1. Pd3Ru in Imm2, orthorhombic: PBEsol near-Fermi-level density of states (DOS, window half-width ≈ 0.4 eV) 1.513 states/eV per atom, directionally averaged bare plasma frequency 4.368 eV, directionally averaged resistivity–mean free path product 7.980 10⁻¹⁶ Ω m², mixing energy relative to Ru and Pd in the P63/mmc structure 141.0 meV atom⁻¹
2. Li2CoTiO4 in C2/m, monoclinic: CHGNet 0.3.0 (machine-learned potential) bulk elastic modulus 86 GPa
3. InGaS3 in R3c: PET-OMat-S (machine-learned potential) mean atomic volume 20.8 A^3/atom
4. ordered Mg0.3Cd0.5Hg0.2S0.2Se0.8 in Pm, monoclinic: PET-OMAD-S (machine-learned potential) bulk elastic modulus 51 GPa
5. Mo3ReS8 in Pmm2, orthorhombic, neutral antisite S on the Mo sublattice (S_Mo) (site 3 of 3), 24 atoms per supercell: rev-vdW-DF2 near-Fermi-level density of states (DOS, window half-width ≈ 0.4 eV) 0.405 states/eV per atom
6. AlGa3As4 in Pm-3m: PBE (remark: doubtful) near-Fermi-level density of states (DOS, window half-width ≈ 0.4 eV) 0.469 states/eV per atom
7. InAlO3 in R3c, rhombohedral, neutral antisite In on the Al sublattice (In_Al), 40 atoms per supercell: HSE06@PBE computed widest band gap in the vicinity of the Fermi level 4.053 eV, computed energy separation between the highest filled and lowest empty states 4.053 eV
8. Ni2MgSn in Fm-3m, cubic, (110) facet, slab thickness = 8.6 Å: r2SCAN near-Fermi-level density of states (DOS, window half-width ≈ 0.2 eV) 0.532 states/eV per atom
9. ordered Cu3Sn0.5Si0.5 in Pmm2, orthorhombic: AM05 near-Fermi-level density of states (DOS, window half-width ≈ 0.4 eV) 0.240 states/eV per atom
10. MoAlB in C2/c, monoclinic: vdW-DF-cx near-Fermi-level density of states (DOS, window half-width ≈ 0.4 eV) 0.231 states/eV per atom
11. ordered BiBr0.5Cl2.5, two-dimensional crystal: PBE+D3(BJ) (remark: doubtful) ionisation energy 7.53 eV
12. BaPb2Zn3O6 in C2: PBEsol enthalpy of formation -1.57 eV per atom
13. zincblende gallium(III) antimonide, Si on the Sb site (Si_Sb), 1 in every 16 substituted: PBEsol cell length a 6.072 angstrom, average nearest-neighbor distance at the 4-coordinate dopant site 2.412 angstrom, lattice volume change on a per-atom basis -2.008 %
14. TaNb2N3 in P-62m, hexagonal, (10-10) facet, slab thickness = 13.4 Å: PBEsol work function Φ 4.06 eV
15. YSc4N5 in R-3m, rhombohedral: RPBE computed energy separation between the highest filled and lowest empty states 0.000 eV
16. SrAs2O6 in P-31m, trigonal, Sn on the As site (Sn_As), 1 in every 6 substituted: AM05 total spin moment per cell 1 μB, maximum atom-resolved spin moment 0.085 μB